Calculated properties

[HSE06] interstitial O near the interface of orthorhombic HfO2(100) on amorphous SiO2, 1.2 Å into the amorphous SiO2 from interface 1, bonded to 2 O at charge +2, bonded to 1 Hf + 1 Si at charge -2 (remark: one site in one model; not converged with the cell's size; this method missed its lab check): (0/-2) charge transition level above the VBM of orthorhombic HfO2 = 2.49 eV, E_C − ε(0/-2) for orthorhombic HfO2 = 3.54 eV, E(0/-2) − E_V, with E_V of amorphous SiO2 = 3.03 eV, depth of the (0/-2) defect level below the conduction band edge of amorphous SiO2 = 4.44 eV